Simulation summary

* Hf₃Nb₃TiC₇ [Cm], Nb_Hf⁰ (site 3 of 3), 42-atom cell: rev-vdW-DF2 N(E) within ~0.4 eV of EF 0.274 states/eV per atom
* Ca₂SnS₂O₂ [Pbam]: r2SCAN harmonic mean of the directional hole effective masses 1.225 m_e
* Ca₃Ag₂ [P4/mbm], (100) facet, 16.0 Å film: HSE12s+SOC (remark: doubtful: it includes the strain energy of another functional's geometry) surface energy γ 0.63 J/m2
* Nb₃Ru₃GeSi₂ [P-62m]: PBEsol Debye temperature from elastic constants 463.2 K
* HgZnSeTe [Pmn21], (100) surface, 8.5 Å film: HSE06 (remark: doubtful: this k-mesh is coarse for a metal) electron affinity (EA) 3.86 eV
* V2RhGa [I4/mmm]: r2SCAN cell volume per atom 13.4 Å3/atom
* orthorhombic copper germanate [Pmma], S_O (3-fold site), 1 in 18: N12 (remark: not the ground state; doubtful: the moment doesn't fit the electron count, so bands are partly filled on this k-mesh) total spin moment per cell 3.188 μ_B, largest on-site spin moment 0.488 μ_B
* ZrRhAs [P-62m], (10-10) surface, 17.2 Å film: PET-OMat-S (machine-learned potential) surface energy γ 1.71 J/m2